First-principles data

r²SCAN predicts that BiGaO3 (Pcca) has a misfit strain for the best simple lattice match to Ge(001) of 4.4 %.

r²SCAN predicts that aluminum fluoride oxide (No. 62) has a misfit strain for the best simple lattice match to Ge(001) of 10.8 %.

r²SCAN predicts that Ni3FeSe4 (No. 164) has a misfit strain for the best simple lattice match to Ge(001) of 9.2 %.

r²SCAN predicts that Bi2GeO5 (Cmc21) has a misfit strain for the best simple lattice match to Ge(001) of 5.0 %.